Computed values

[PBE+D3] cubic BaSb2 [Pa-3, cubic] (remark: doubtful: it includes the strain energy of another functional's geometry): energy per atom referenced to the P21/m structure = 489.7 meV atom⁻¹
[rev-vdW-DF2] monoclinic Cu2WS2Se2 [P2, monoclinic], +1.5% uniaxial strain parallel to [010] (remark: doubtful): mean transverse strain ε_trans = -0.266 %